According to r2SCAN+D3(BJ), trigonal Hg2Cd4Se3Te3 (#156) has a lowest optical-branch frequency at the BZ center (negative for an imaginary mode) of 15.94 cm⁻¹.
According to DFT-PBE, tetragonal In2AgSn (#123) (constrained to the In2CuSn lattice) has an average nearest-neighbor distance of 3.036 angstrom and an Ag-site bond length averaged over the 12 nearest neighbours of 3.057 angstrom.
According to rev-vdW-DF2, tetragonal Cu3SSe2 (#129) has an average DOS within approximately ±0.4 eV of the Fermi level of 0.745 states/eV per atom.
According to SevenNet-l3i5 (machine-learned potential), tetragonal YNbO2Se2 (#115) (remark: doubtful: it relaxed to a cell whose proportions differ from the given one's by over 8%) has a lowest optical-branch frequency at the BZ center (negative for an imaginary mode) of -70.91 cm⁻¹.
According to DFT-PBEsol, orthorhombic CrB4 (#71) (+3% (010) biaxial strain) has a maximum first-shell bond length around boron of 1.855 angstrom and a relative change in the (010) interplanar spacing of -0.904 %.
According to DFT-PBE, BaTiO3 (C2221) has an electron band mass of 0.69 m_0. When BaTiO3 (phase not stated) is measured, the electron mass is 10 m_e (smallest effective mass, slightly oxygen-deficient).
At the MACE-MPA-0+D3(BJ) (machine-learned potential) level, HfSSe (P2/m) (+3% biaxial strain in the (100) plane, other dimensions held) shows a lowest optical-branch frequency at the BZ center (negative for an imaginary mode) of 51.65 cm⁻¹.
According to DFT (LDA), monoclinic Ti3CuAl2 (#10) (sheared by +6.75% between the [001] and [010] axes) has an average DOS within approximately ±0.4 eV of the Fermi level of 0.932 states/eV per atom, an elastic strain energy of 13.98 meV atom⁻¹ and a tangential stress of 4.515 GPa.
According to RPBE, rhombohedral In2Al2P3As (#160) (biaxially strained by -3.6% in the (0001) plane, cell otherwise fixed) has a theoretical energy band gap of 1.21 eV.
At the DFT-r2SCAN level, cubic CaTiO3 (#221) (constrained to the PbTiO3 lattice) shows an average nearest-neighbor distance of 2.131 angstrom and a Ca-site bond length averaged over the 12 nearest neighbours of 2.783 angstrom.
According to WC, trigonal Pb2Si3C3Sn2 (#156) has a theoretical energy band gap of 0.00 eV.
According to Stillinger-Weber (force field), rhombohedral Cd3Zn4S4Se3 (#160) has a B0 of 72 GPa.